[r2SCAN] monoclinic hafnia, vacancy–calcium defect pair (Vac_{O}–Ca_{Hf}), O site (3 × Hf, 2.04–2.14 Å), q = 0: Bader charge of one O atom 2.2 Å from the defect center = -1.29 e, Bader charge of one O atom 2.3 Å from the defect center = -1.29 e, mean Bader charge on 2 O atoms at 2.5 Å from the defect centre = -1.34 e, Bader charge of one Hf atom 2.8 Å from the defect center = 2.59 e, Bader charge of one O atom 2.8 Å from the defect center = -1.32 e, partial charge q from Bader analysis of one O atom 3.1 Å away from the defect center, the lower in signed value of 2 types there = -1.38 e